r2SCAN meta-GGA run on BAs (space group F-43m) doped with Si to 2.3×10²¹ cm⁻³ (6.25% substitution of As), periodic array of neutral dopants, at the undoped r2SCAN lattice, no spin-orbit coupling (remark: the same calculation in HSE06 missed its lab check) finished: hole optical mass from rigid-band filling of the pure host to the same carrier concentration = 0.379 m0, bare plasma energy for the same number of holes in the rigid bands of the undoped host = 2.88 eV
TASK on r2SCAN geometries run on P-4m2 GaAlAs2 doped with 1.4×10²¹ cm⁻³ Zn (12.5% of the Ga sites), ordered alloy, periodic array of neutral dopants, at the undoped r2SCAN lattice, no spin-orbit coupling (remark: the same calculation in HSE06 missed its lab check) finished: hole optical mass from rigid-band filling of the pure host to the same carrier concentration = 0.503 m0, bare plasma energy for the same number of holes in the rigid bands of the undoped host = 1.94 eV
LAK on r2SCAN geometries run on Fd-3m diamond containing 1.4×10²¹ cm⁻³ of substitutional Sb (0.781% of all C sites), periodic array of neutral dopants, at the undoped r2SCAN lattice, no spin-orbit coupling (remark: the same calculation in HSE06 missed its lab check) finished: Drude effective mass of the dopant-free host with as many conduction electrons, modelled with rigid bands = 0.413 m0, bare plasma frequency ω_p of the pristine host under rigid-band n-type doping to the same carrier density = 2.15 eV
r2SCAN meta-GGA run on GaP (space group F-43m) doped with Mg to 1.5×10²¹ cm⁻³ (6.25% substitution of Ga), periodic array of neutral dopants, at the undoped r2SCAN lattice, no spin-orbit coupling (remark: the same calculation in HSE06 missed its lab check) finished: hole optical mass from rigid-band filling of the pure host to the same carrier concentration = 0.483 m0, bare plasma energy for the same number of holes in the rigid bands of the undoped host = 2.10 eV
TASK on r2SCAN geometries run on GaP (F-43m) at a substitutional Be doping level of 3.9×10²⁰ cm⁻³ (Ga-site dopant fraction x = 1.56%), periodic array of neutral dopants, at the undoped r2SCAN lattice, no spin-orbit coupling (remark: the same calculation in HSE06 missed its lab check) finished: hole optical mass from rigid-band filling of the pure host to the same carrier concentration = 0.423 m0, bare plasma energy for the same number of holes in the rigid bands of the undoped host = 1.12 eV
HSE06 on r2SCAN geometries run on zirconium-doped α-Ga2O3 (R-3c), 6.25% Ga-site substitution, 2.6×10²¹ cm⁻³, periodic array of neutral dopants, at the undoped r2SCAN lattice, no spin-orbit coupling (remark: this method missed its lab check) finished: Drude effective mass of the dopant-free host with as many conduction electrons, modelled with rigid bands = 0.513 m0, bare plasma frequency ω_p of the pristine host under rigid-band n-type doping to the same carrier density = 2.64 eV
LAK on r2SCAN geometries run on magnesium-doped InAlP2 (P-4m2) containing 6.8×10²⁰ cm⁻³ of substitutional Mg_In (6.25% of that sublattice), ordered alloy, periodic array of neutral dopants, at the undoped r2SCAN lattice, no spin-orbit coupling (remark: the same calculation in HSE06 missed its lab check) finished: hole optical mass from rigid-band filling of the pure host to the same carrier concentration = 0.700 m0, bare plasma energy for the same number of holes in the rigid bands of the undoped host = 1.16 eV
TASK on r2SCAN geometries run on BAs (F-43m) at a substitutional C doping level of 5.7×10²⁰ cm⁻³ (As-site dopant fraction x = 1.56%), periodic array of neutral dopants, at the undoped r2SCAN lattice, no spin-orbit coupling (remark: the same calculation in HSE06 missed its lab check) finished: hole optical mass from rigid-band filling of the pure host to the same carrier concentration = 0.292 m0, bare plasma energy for the same number of holes in the rigid bands of the undoped host = 1.64 eV
TASK on r2SCAN geometries run on AlSb (F-43m) with Cd on 6.25% of the Al sites (1.1×10²¹ cm⁻³), periodic array of neutral dopants, at the undoped r2SCAN+rVV10 lattice, no spin-orbit coupling (remark: the same calculation in HSE06 missed its lab check) finished: hole optical mass from rigid-band filling of the pure host to the same carrier concentration = 0.435 m0, bare plasma energy for the same number of holes in the rigid bands of the undoped host = 1.84 eV
LAK on r2SCAN geometries run on BAs (F-43m) at a substitutional Zn doping level of 5.7×10²⁰ cm⁻³ (B-site dopant fraction x = 1.56%), periodic array of neutral dopants, at the undoped r2SCAN lattice, no spin-orbit coupling (remark: the same calculation in HSE06 missed its lab check) finished: hole optical mass from rigid-band filling of the pure host to the same carrier concentration = 0.338 m0, bare plasma energy for the same number of holes in the rigid bands of the undoped host = 1.53 eV
r2SCAN meta-GGA run on GaP (space group F-43m) doped with Sn to 1.5×10²¹ cm⁻³ (6.25% substitution of Ga), periodic array of neutral dopants, at the undoped r2SCAN lattice, no spin-orbit coupling (remark: the same calculation in HSE06 missed its lab check) finished: Drude effective mass of the dopant-free host with as many conduction electrons, modelled with rigid bands = 0.402 m0, bare plasma frequency ω_p of the pristine host under rigid-band n-type doping to the same carrier density = 2.30 eV
r2SCAN meta-GGA run on AlP (F-43m) with Zn on 1.56% of the Al sites (3.8×10²⁰ cm⁻³), periodic array of neutral dopants, at the undoped r2SCAN lattice, no spin-orbit coupling (remark: the same calculation in HSE06 missed its lab check) finished: hole optical mass from rigid-band filling of the pure host to the same carrier concentration = 0.627 m0, bare plasma energy for the same number of holes in the rigid bands of the undoped host = 0.914 eV